Computed values

α-quartz SiO2 [P3221], Y atom occupying a Si lattice site (Y(Si)), net spin moment: 1 μB for charge 0, 0 μB for charge -1 by HSE06 (remark: it has rearranged away from the named sites; one vibration describes it poorly; such values missed their lab check) -> dimensionless Huang–Rhys coupling constant S for the defect relaxing in charge state 0 from its charge -1 geometry 32, effective phonon energy at charge 0, 0/-1 configuration coordinate 20 meV, dimensionless Huang–Rhys coupling constant S for the defect relaxing in charge state -1 from its charge 0 geometry 100, effective phonon energy at charge -1, 0/-1 configuration coordinate 24 meV, full width at half maximum of the emission band at 0 K for electron capture at charge 0 0.54 eV
monoclinic HfO2, Cu atom occupying a Hf lattice site (Cu(Hf)), spin magnetic moments of 2 and 1 μB in charge states -1 and -2, respectively, metastable in charge state -1 by r²SCAN (remark: one vibration describes it poorly; from an extrapolated curve; such values missed their lab check) -> dimensionless Huang–Rhys coupling constant S for the defect relaxing in charge state -1 from its charge -2 geometry 45
beta-Ga2O3, C in an interstitial position (C(i)), spin magnetic moments of 1 and 0 μB in charge states +3 and +2, respectively, metastable in charge state +2 by HISS (remark: one charge is never the lowest (negative U); a lower electronic state was found; one vibration describes it poorly; such values missed their lab check) -> dimensionless Huang–Rhys coupling constant S for the defect relaxing in charge state +3 from its charge +2 geometry 70, effective phonon energy at charge +3, +3/+2 configuration coordinate 32 meV, dimensionless Huang–Rhys coupling constant S for the defect relaxing in charge state +2 from its charge +3 geometry 59, effective phonon energy at charge +2, +3/+2 configuration coordinate 39 meV
4H-SiC, P-H pair (P(Si)–H(i)), k-type Si site, M = 0 μB (q = +2), M = 1 μB (q = +1), metastable structure at q = +1 by HSE06 (remark: one charge is never the lowest (negative U); it has rearranged away from the named sites; the pair isn't bound at some charges; one vibration describes it poorly; such values missed their lab check) -> dimensionless Huang–Rhys coupling constant S for the defect relaxing in charge state +2 from its charge +1 geometry 14, effective phonon energy at charge +2, +2/+1 configuration coordinate 55 meV, effective phonon energy at charge +1, +2/+1 configuration coordinate 60 meV, PL FWHM (0 K, hole capture, initial charge +1) 0.33 eV
beta-Si3N4 [P63/m], S on N's site, on the N site with 3 Si neighbours at a mean 1.73 Å, net spin 0 μB at charge +1 and 1 μB at charge 0 by HSE06 (remark: one charge is never the lowest (negative U); one vibration describes it poorly; from an extrapolated curve; such values missed their lab check) -> dimensionless Huang–Rhys coupling constant S for the defect relaxing in charge state 0 from its charge +1 geometry 56
alpha-Al2O3 [R-3c], Ir on Al's site, net spin 2 μB at charge -2 and 1 μB at charge -3 by r²SCAN (remark: one charge is never the lowest (negative U); the spin is unsure; one vibration describes it poorly; such values missed their lab check) -> dimensionless Huang–Rhys coupling constant S for the defect relaxing in charge state -2 from its charge -3 geometry 100, effective phonon energy at charge -2, -2/-3 configuration coordinate 21 meV, effective phonon energy at charge -3, -2/-3 configuration coordinate 30 meV, PL FWHM (0 K, hole capture, initial charge -3) 0.57 eV
Si2N2O [Cmc21], interstitial H, net spin 1 μB at charge 0 and 0 μB at charge -1 by HSE06 (remark: one charge is never the lowest (negative U); one vibration describes it poorly; such values missed their lab check) -> dimensionless Huang–Rhys coupling constant S for the defect relaxing in charge state 0 from its charge -1 geometry 44, effective phonon energy at charge 0, 0/-1 configuration coordinate 49 meV, dimensionless Huang–Rhys coupling constant S for the defect relaxing in charge state -1 from its charge 0 geometry 23, effective phonon energy at charge -1, 0/-1 configuration coordinate 103 meV, PL FWHM (0 K, hole capture, initial charge -1) 0.60 eV
InGaZnO4 [P2/m], O self-interstitial (O(i)), ordered-cation model, N↑ − N↓ equivalent to 0 μB at q = +2 and 1 μB at q = +1 by DD-r²SCAN (remark: one vibration describes it poorly; from an extrapolated curve; such values missed their lab check) -> dimensionless Huang–Rhys coupling constant S for the defect relaxing in charge state +2 from its charge +1 geometry 55, dimensionless Huang–Rhys coupling constant S for the defect relaxing in charge state +1 from its charge +2 geometry 150
diamond cubic Si [Fd-3m], Al–vacancy pair (Al(Si)–V(Si)), net spin moment: 2 μB for charge -1, 1 μB for charge -2 by HISS (remark: the spin is unsure; it has rearranged away from the named sites; one vibration describes it poorly; such values missed their lab check) -> dimensionless Huang–Rhys coupling constant S for the defect relaxing in charge state -1 from its charge -2 geometry 9.0, effective phonon energy at charge -1, -1/-2 configuration coordinate 18 meV, dimensionless Huang–Rhys coupling constant S for the defect relaxing in charge state -2 from its charge -1 geometry 14, effective phonon energy at charge -2, -1/-2 configuration coordinate 23 meV
MgO [Fm-3m], P on O's site, net spin 1 μB at charge +2 and 2 μB at charge +1 by HSE06 (remark: one charge is never the lowest (negative U); a lower electronic state was found; one vibration describes it poorly; such values missed their lab check) -> dimensionless Huang–Rhys coupling constant S for the defect relaxing in charge state +2 from its charge +1 geometry 24, effective phonon energy at charge +2, +2/+1 configuration coordinate 69 meV, dimensionless Huang–Rhys coupling constant S for the defect relaxing in charge state +1 from its charge +2 geometry 83, effective phonon energy at charge +1, +2/+1 configuration coordinate 37 meV, full width at half maximum of the emission band at 0 K for electron capture at charge +2 0.68 eV
wurtzite GaN [P63mc], Au in an interstitial position (Au(i)), spin magnetic moments of 0 and 1 μB in charge states +1 and 0, respectively, metastable in charge state +1 by r²SCAN (remark: one vibration describes it poorly; from an extrapolated curve; such values missed their lab check) -> dimensionless Huang–Rhys coupling constant S for the defect relaxing in charge state 0 from its charge +1 geometry 48
monoclinic ZrO2 [P21/c], Te atom occupying an O lattice site (Te(O)), O site surrounded by 3 Zr atoms averaging 2.09 Å away, m_tot(q = +8) = 0 μB, m_tot(q = +7) = 1 μB by HISS (remark: it has rearranged away from the named sites; one charge is never the lowest (negative U); an unsure charge correction; one vibration describes it poorly; such values missed their lab check) -> dimensionless Huang–Rhys coupling constant S for the defect relaxing in charge state +8 from its charge +7 geometry 64, effective phonon energy at charge +8, +8/+7 configuration coordinate 36 meV, dimensionless Huang–Rhys coupling constant S for the defect relaxing in charge state +7 from its charge +8 geometry 75, effective phonon energy at charge +7, +8/+7 configuration coordinate 30 meV, full width at half maximum of the emission band at 0 K for electron capture at charge +8 0.40 eV